First-principles data

crystal & space group & system & method & remark & result \\
\hline
α-quartz silica & - & S atom occupying an O lattice site complexed with a B atom occupying a Si lattice site, in its lowest form at each charge & DD-r2SCAN & the supercell may bias an open shell's anisotropy; not checked against measurements & slope of the defect formation energy versus biaxial strain in the (001) plane (tensile positive) for charge state 0 -70 meV/%; lowest slope of formation energy vs. tensile strain among defect orientations, uniaxial stress along [100], charge 0 -84 meV/%; rate of change of the formation energy with uniaxial-stress tensile strain along [100], q = 0, highest value over orientations 13 meV/% \\
rocksalt magnesium oxide & - & Ti atom occupying a Mg lattice site complexed with a Li atom occupying a Mg lattice site, in its lowest form at each charge & DD-r2SCAN & the supercell may bias an open shell's anisotropy; not checked against measurements & (dE_f/dε_∥)_min over orientations, (001) biaxial strain, tension positive, q = 0 -38 meV/%; upper bound over defect orientations of the formation energy change per unit tensile biaxial strain in the (001) plane, defect charge 0 1 meV/%; lowest slope of formation energy vs. tensile strain among defect orientations, uniaxial stress along [110], charge 0 -18 meV/%; rate of change of the formation energy with uniaxial-stress tensile strain along [110], q = 0, highest value over orientations 0 meV/% \\
cubic yttria & - & Zr atom occupying an Y lattice site complexed with an Al atom occupying an Y lattice site, in its lowest form at each charge & DFT-HSE06 & the supercell may bias an open shell's anisotropy; unreliable, as a carrier is only weakly bound; not checked against measurements & (dE_f/dε_∥)_min over orientations, (001) biaxial strain, tension positive, q = 0 54 meV/%; upper bound over defect orientations of the formation energy change per unit tensile biaxial strain in the (001) plane, defect charge 0 209 meV/%; lowest slope of formation energy vs. tensile strain among defect orientations, uniaxial stress along [110], charge 0 -27 meV/%; rate of change of the formation energy with uniaxial-stress tensile strain along [110], q = 0, highest value over orientations 131 meV/% \\
α-Al2O3 & R-3c & Zn on Al's site next to Zn on Al's site, in its lowest form at each charge & DFT-HSE06 & the supercell may bias an open shell's anisotropy; not checked against measurements & biaxial strain coefficient of the formation energy ((001) plane, tensile strain positive) in charge state -1, Fermi energy at the valence-band maximum -361 meV/%; dE_f/dε for uniaxial stress ∥ [100] (ε > 0 in tension, q = -1, EF = E_VBM, min. over orientations) -155 meV/%; maximum strain derivative of the defect formation energy over orientations, uniaxial tension along [100], charge state -1, Fermi level at the VBM -110 meV/% \\
rutile germania & - & Ga atom occupying a Ge lattice site complexed with a Ga atom occupying a Ge lattice site, in its lowest form at each charge & HSEsol & the supercell may bias an open shell's anisotropy; not checked against measurements & slope of the defect formation energy versus biaxial strain in the (001) plane (tensile positive) for charge state 0 -122 meV/%; strain coefficient of the formation energy for uniaxial stress along [100], tension positive, charge state q = 0 -32 meV/% \\